Formula; Space group; Case; Method; Result
Ir3Si7; Im-3m; neutral Ir vacancy, 40-atom cell; HSE06; computed gap between filled and empty levels 0.000 eV
Zr2BiNaO6; R3; Sn incorporated on the Bi sublattice (SnBi), on 1 of 4 sublattice sites; DD-PBE0; "computed gap between filled and empty levels 1.786 eV; net spin moment of the cell 1 μB; largest spin moment on one atom 0.224 μB"
CaKAs; P4/nmm; neutral As vacancy defect (VAs), 24-atom supercell; DD-r²SCANH; "computed gap between filled and empty levels 0.865 eV; net spin moment of the cell 1 μB; largest spin moment on one atom 0.032 μB"
Al5InAs2Sb4; P3m1; Se incorporated on the Sb sublattice (SeSb) (site 3 of 4), on 1 of 12 sublattice sites; AM05; computed gap between filled and empty levels 0.000 eV